First-principles data

In2Ga2Se3Te (space group Fmm2), +1.8% shear strain between [010] and [001] / PBEsol / average distance from each atom to its closest neighbor: 2.657 Å / d_min(Te–first shell): 2.638 Å / maximum distance from Te to its first-shell neighbors: 2.638 Å